A surface Hf atom (bonded to 6 O, and to Cl of the adsorbate; 1.6 Å below the adsorbate-free surface's top heavy atom; one of 2 alike) beside intact adsorbed HfCl4 on hydroxylated monoclinic HfO2(-111) surface (2.3 terminal OH/nm², 2.3 bridging OH/nm²) (surface coverage 0.76 nm⁻²) was studied in HSE06 ΔSCF on r2SCAN+rVV10 geometries (remark: its lab check passed, but had no case like this; partly dissociated, with a bond stretched by over 18%; at best metastable, as a reacted form is lower; a bond of the surface opens; less sure for a transition metal in a compound), where its core-level Hf 4f7/2 binding-energy shift (relative to the substrate's own line) equals 0.20 eV.